compound & symmetry & system & functional & average electron effective mass [m0] \\
\hline
anduoite (RuAs$_{2}$) & - & - & PBE & 0.77 \\
Mg2GeO4 & P-3m1 & -1% biaxial strain in the (0001) plane & r2SCAN & 0.40 \\
Y2In3AlN6 & Cm & - & AM05 & 0.10 \\
ScSbSeSTe & - & sheet, -1% biaxial strain in its plane & PBE & 0.36 \\
InAl5N6 & P3m1 & - & TPSS & 0.35 \\
monoclinic ordered Sn$_{0.5}$Ge$_{0.5}$O$_{2}$ & P2$_{1}$/c & +2% biaxial strain in the (001) plane & PBE & 0.17 \\
ScInAlN3 & P3m1 & -2.25% biaxial strain in the (10-10) plane & mBJ & 0.69 \\
monoclinic ordered In$_{0.25}$Sc$_{0.75}$N & Pm & on the lattice of InGa3N4 & SCAN & 0.47 \\
Mg4S3Te & Pm & +2.25% uniaxial strain along [010], other dimensions held & PW91 & 0.23 \\
cubic Ti$_{2}$SrSnO$_{6}$ & Fm$\bar{3}$m & - & PBE & 0.58 \\
rhombohedral ordered YSc$_{0.5}$In$_{0.5}$N$_{2}$ & R3m & - & PBE & 0.39 \\
hexagonal InZnKH$_{6}$ & P$\bar{6}$m2 & - & PBE+U & 0.49 \\